Q: What does r2SCAN give for Rh3Zn2Sb (space group P-3m1) (-0.8% uniaxial strain parallel to [11-20])?
A: The cell volume per atom is 14.6 A^3/atom.

Q: What does PBEsol give for CrCoPt6 (space group P4mm) ((001) biaxial strain, ε = -1%)?
A: The cell volume per atom is 14.1 A^3/atom.

Task: estimate the r2SCAN result for BaV3O8 (space group C2/m).
Answer: cell volume per atom 15.1 A^3/atom

Task: estimate the mBEEF result for Ta3Os (space group Pm-3n) (+0.75% uniaxial strain parallel to [110]).
Answer: cell volume per atom 16.4 A^3/atom

Task: estimate the HSE06 result for Nb3Cr (space group Immm).
Answer: cell volume per atom 16.3 A^3/atom

Task: estimate the PBEsol result for TiMoAs2 (space group Pmc2_1).
Answer: cell volume per atom 16.2 A^3/atom

Task: estimate the PET-OMAD-S (machine-learned potential) result for AgCu2Al4 (space group R-3m).
Answer: cell volume per atom 14.7 A^3/atom

Q: What does PBEsol give for Ni5In2Pb (space group I4/mmm)?
A: The cell volume per atom is 14.2 A^3/atom.